amorphous InGaZnO4 of low density (5.24 g/cm³), O atom (bonded to 2 In and 1 Ga at 1.83 to 2.18 Å), defect-free, quenched sample 5 / HSE06 on r²SCAN geometries (remark: such values missed their lab check; a learned potential made the glass) / nuclear quadrupole coupling constant C_Q of ¹⁷O 6.03 MHz